r2SCAN+D3(BJ) run on Hf1 I2 O1 (space group R3m), at 1 GPa finished: onset of strong absorption (10 per μm) = 2.967 eV, reflectance at 589 nm = 24.18 %, refractive index at 589 nm = 2.929, extinction coefficient at 589 nm = 0.124, refractive index at 193 nm = 2.101, extinction coefficient at 193 nm = 1.343